At the rev-vdW-DF2 level, HfNbSe2Te2 (C2/m) (+1% biaxial strain in the (100) plane) shows a DOS within ~0.2 eV of E<sub>F</sub> of 0.509 states/eV per atom, a ΔE vs. the undeformed cell of 1.655 meV atom⁻¹ and a ⟨σ<sub>∥</sub>⟩ (tension positive) of 1.074 GPa.
According to PBEsol, monoclinic Cd<sub>4</sub>Mn<sub>6</sub>TeS<sub>3</sub>Se<sub>6</sub> (Pm) has a net magnetic moment μ of 1.49 Bohr magnetons per atom.
According to vdW-DF, TiW2Mn (P4/nmm) has a DOS within ~0.2 eV of E<sub>F</sub> of 0.605 states/eV per atom.
At the PBEsol level, Sc2InGa2N5 (C2/m) shows a calculated band gap E<sub>g</sub> of 2.08 eV.